Computed values

Crystal, Symmetry, System, Functional, Result
Nb2V2W, R-3m, -, PBEsol, mean density of states in a window of roughly ±0.2 eV centred on EF 1.241 states/eV per atom; polycrystalline shear modulus in the Voigt-Reuss-Hill approximation 41.47 GPa; polycrystalline Young's modulus (Hill) 116.8 GPa; elastic constant C11 260.9 GPa; elastic constant C12 181.5 GPa; elastic constant C13 189.0 GPa
FeRh2Al3, P4/mmm, +5.4% shear strain between [100] and [001], rSCAN, mean density of states in a window of roughly ±0.2 eV centred on EF 0.359 states/eV per atom
CoSc2Ta, Imm2, +1% equibiaxial strain in (010), HSE06, mean density of states in a window of roughly ±0.2 eV centred on EF 0.452 states/eV per atom; mean Fermi velocity ⟨vF⟩ 4.552 10⁵ m/s; ΔE vs. the undeformed cell 3.020 meV atom⁻¹; avg. in-plane stress (+ = tension) 2.640 GPa
Ni2PdSi2, I4/mmm, at a pressure of 6 GPa, v2-sregTM, mean density of states in a window of roughly ±0.2 eV centred on EF 0.593 states/eV per atom
PtSnTe6Ti, Cm, "(010)-plane biaxial strain: -3.6%, cell clamped out of plane", LDA, mean density of states in a window of roughly ±0.2 eV centred on EF 0.309 states/eV per atom
CdIr2Nd, Pmma, -, HSE06, mean density of states in a window of roughly ±0.2 eV centred on EF 0.513 states/eV per atom
Bi2Ti6Zn, P-62m, same cell size and shape as Zr6ZnBi2, LDA, mean density of states in a window of roughly ±0.2 eV centred on EF 0.960 states/eV per atom
MgFe3O4, Pm-3m, spins up-up-down, PBEsol, mean density of states in a window of roughly ±0.2 eV centred on EF 1.232 states/eV per atom; electron spin polarization in an energy window around EF -7.93 %; highest spin magnetic moment among all atomic sites 3.523 μ_B